Simulation summary

| crystal | symmetry | system | theory | remark | result |
|---|---|---|---|---|---|
| Ge2Si3 | #160 | ε_biax = -1.2% in the (0001) plane | DFT-PBE | - | elastic strain energy 3.706 meV atom⁻¹; average in-plane stress (tensile positive) -2.360 GPa |
| InGaSSe | P-6m2 | +2% biaxial strain in the (0001) plane, other dimensions held | PBE+D3(BJ) | - | elastic strain energy 5.974 meV atom⁻¹; average in-plane stress (tensile positive) 1.938 GPa |
| In7GaP4As4 | #25 | ε_biax = +0.8% in the (001) plane | PET-MAD-S 1.6 (machine-learned potential) | - | elastic strain energy 0.834 meV atom⁻¹; average in-plane stress (tensile positive) 0.630 GPa |
| In2Al5As5Sb2 | #160 | ε_biax = +1% in the (0001) plane | DFT-PBE | - | elastic strain energy 1.978 meV atom⁻¹; average in-plane stress (tensile positive) 1.165 GPa |
| scandium yttrium aluminum nitride Sc3Y2Al3N8 | #8 | ε_biax = -2.4% in the (010) plane | PET-OMat-S+D3(BJ) (machine-learned potential) | - | elastic strain energy 14.93 meV atom⁻¹; average in-plane stress (tensile positive) -9.726 GPa |
| Li2Ga2Se3S | Cm | +2% biaxial strain in the (001) plane | DFT-PBEsol | - | elastic strain energy 2.595 meV atom⁻¹; average in-plane stress (tensile positive) 0.967 GPa |
| Fe4PtNi3 | C2/m | -1% biaxial strain in the (001) plane | EAM (force field) | - | elastic strain energy 2.397 meV atom⁻¹; average in-plane stress (tensile positive) -3.480 GPa |
| 21R-SiC | - | ε_biax = +0.5% in the (11-20) plane | EDIP (force field) | - | elastic strain energy 0.792 meV atom⁻¹; average in-plane stress (tensile positive) 2.437 GPa |
| lead iodide PbI2 | - | sheet, isotropic in-plane strain of -1% | DFT-PBEsol | - | elastic strain energy 0.735 meV atom⁻¹; avg. in-plane σ2D (tension > 0) -0.196 N/m |
| GeSi6 | #160 | ε_biax = -1% in the (0001) plane | MACE-MPA-0 (machine-learned potential) | - | elastic strain energy 2.522 meV atom⁻¹; average in-plane stress (tensile positive) -1.970 GPa |
| intermetallic Fe2PtNi9 | #123 | -1% [100] uniaxial strain | EAM (force field) | - | elastic strain energy 0.363 meV atom⁻¹; uniaxial normal stress (compression negative) -1.013 GPa |
| lead tin selenide Pb4SnSe5 | #139 | ε_biax = -1% in the (001) plane | LAK | - | elastic strain energy 2.402 meV atom⁻¹; average in-plane stress (tensile positive) -1.270 GPa |
| GeSn2N4 | #11 | strained +3.6% in shear between [100] and [010] | DFT-PBEsol | - | elastic strain energy 1.960 meV atom⁻¹; shear stress 1.151 GPa |
| CaFCl | P4/nmm | -0.75% biaxial strain in the (001) plane | MACE-MPA-0 (machine-learned potential) | - | elastic strain energy 0.519 meV atom⁻¹; average in-plane stress (tensile positive) -0.638 GPa |
| intermetallic FeCoPt | #44 | uniaxial ε_[010] = +2%, ε⊥ = 0 | CHGNet 0.3.0 (machine-learned potential) | doubtful: it relaxed to a cell whose proportions differ from the given one's by over 8% | elastic strain energy 1.846 meV atom⁻¹; uniaxial normal stress (compression negative) 2.342 GPa |
| WTaTe4 | - | sheet, +1.5% biaxial strain in its plane | DFT (LDA) | doubtful | elastic strain energy 6.121 meV atom⁻¹ |
| tungsten molybdenum sulfide W3MoS8 | #25 | ε_biax = -1% in the (010) plane | PET-OMat-S+D3(BJ) (machine-learned potential) | - | elastic strain energy 2.945 meV atom⁻¹; average in-plane stress (tensile positive) -2.741 GPa |
| intermetallic MnCo | #166 | +2% [11-20] uniaxial strain | MEAM (force field) | - | elastic strain energy 2.378 meV atom⁻¹; uniaxial normal stress (compression negative) 3.225 GPa |
| Ba3Al2Si2 | Immm | +3% biaxial strain in the (100) plane, other dimensions held | PET-OMAD-S (machine-learned potential) | - | elastic strain energy 12.52 meV atom⁻¹; average in-plane stress (tensile positive) 2.034 GPa |
| VSe2 | - | sheet, +1.6% biaxial strain in its plane | SevenNet-0 (machine-learned potential) | not the ground state | elastic strain energy 2.234 meV atom⁻¹; avg. in-plane σ2D (tension > 0) 0.679 N/m |
| GeSi5 | #44 | +1% [001] uniaxial strain | GFN1-xTB (tight binding) | - | elastic strain energy 0.604 meV atom⁻¹; uniaxial normal stress (compression negative) 0.874 GPa |
| Zr2GeSiO8 | I-4 | +1.2% uniaxial strain along [110] | MACE-MPA-0+D3(BJ) (machine-learned potential) | - | elastic strain energy 1.260 meV atom⁻¹; uniaxial normal stress (compression negative) 3.215 GPa |
| ZnSnN2 | R3m | -2% biaxial strain in the (0001) plane | DFT-PBEsol | - | elastic strain energy 11.16 meV atom⁻¹; average in-plane stress (tensile positive) -6.699 GPa |
| 1T-SnS2 | - | -3% [11-20] uniaxial strain | PBE+rVV10L | - | elastic strain energy 7.955 meV atom⁻¹; uniaxial normal stress (compression negative) -3.684 GPa |
| Mo2SeS3 | - | sheet, +2.4% uniaxial strain along the shortest lattice vector, other dimensions fixed | DFT-PBEsol | - | elastic strain energy 6.327 meV atom⁻¹; uniaxial stress (tension positive) 2.962 N/m |
| zinc-blende AlAs | #216 | (001) in-plane biaxial strain of -3%, no out-of-plane cell relaxation | MACE-MPA-0 (machine-learned potential) | - | elastic strain energy 25.91 meV atom⁻¹; average in-plane stress (tensile positive) -6.214 GPa |
| SnPb2Si3Ge6 | #157 | ε_biax = -0.8% in the (0001) plane | DFT-PBEsol | - | elastic strain energy 1.412 meV atom⁻¹; average in-plane stress (tensile positive) -1.128 GPa |
| intermetallic PtSn4 | #68 | ε_biax = -1.2% in the (001) plane | PET-MAD-S 1.6 (machine-learned potential) | - | elastic strain energy 2.409 meV atom⁻¹; average in-plane stress (tensile positive) -1.377 GPa |
| ZrSn3S4Se4 | #156 | ε_biax = +1.2% in the (0001) plane | PBE+D3(BJ) | - | elastic strain energy 2.626 meV atom⁻¹; average in-plane stress (tensile positive) 1.571 GPa |
| Ge4STe3 | #6 | ε_biax = +1.5% in the (001) plane | rev-vdW-DF2 | - | elastic strain energy 3.631 meV atom⁻¹; average in-plane stress (tensile positive) 1.411 GPa |
| cesium aluminum gallium sulfide Cs2AlGaS4 | #5 | ε_biax = +2.4% in the (001) plane | DFT-PBEsol | - | elastic strain energy 2.122 meV atom⁻¹; average in-plane stress (tensile positive) 0.588 GPa |
| beta-Si3N4 | P63/m | +3% uniaxial strain along [11-20] | DFT-PBE | doubtful | elastic strain energy 9.291 meV atom⁻¹ |